r2SCAN meta-GGA gives tetragonal LaO₆RuTi [P4₂/m] a volume of 12.8 Å³ per atom.
optB86b-vdW predicts that PtTeI8 [C2] has a formation energy of -0.04 eV per atom.
PBEsol+U+V (U and V by linear response) gives monoclinic FOV [Cm] (element: V) a largest moment of an atom by PBEsol+U+V of 1.51 μB.
r²SCAN+rVV10 predicts that orthorhombic Ge₂Hg₃Te₈Tl₂ [P222] has a bulk modulus of 24 GPa.